Calculations on the nearest metal to an H on metal at an O vacancy holding one H (charge -1; with two electrons trapped on metals) in amorphous In-Ga-Zn oxide (In:Ga:Zn = 2:1:1) with HSE06 on r2SCAN geometries (remark: such values missed their lab check, which had only other elements; a learned potential made the glass; most sites may ionize in a larger cell; some sites include a lasting rearrangement of the glass; most sites are probably less stable than at charge +1) yield an absolute value of C_Q(¹¹⁵In), averaged over 10 In-occupied sites of 303 MHz, a smallest absolute ¹¹⁵In quadrupole coupling constant C_Q among 10 sites where the atom is In of 165 MHz, a highest absolute value of C_Q(¹¹⁵In) across 10 sites occupied by indium of 439 MHz, a standard deviation (1σ) of the magnitude of the ¹¹⁵In quadrupolar coupling constant C_Q over 10 In sites of 107 MHz, a size of the quadrupole coupling C_Q of ¹¹⁵In, mean over the 6 sites where it's bonded to 4 O and 1 H of 328 MHz and a size of the quadrupole coupling C_Q of ¹¹⁵In, mean over the 4 sites where it's bonded to 5 O and 1 H of 266 MHz.

Calculations on a metal with a share of the trapped electrons at interstitial H (charge -1; with two electrons trapped on metals) in amorphous In-Ga-Zn-O (In:Ga:Zn = 4:1:1) with HSE06 on r2SCAN geometries (remark: such values missed their lab check, which had only other elements; a learned potential made the glass; some sites may ionize in a larger cell; some sites aren't minima in HSE06; most sites include a lasting rearrangement of the glass; most sites are probably less stable than at charge +1) yield an average absolute ¹¹⁵In quadrupole coupling constant C_Q for the 9 sites where In is bonded to 5 O of 224 MHz.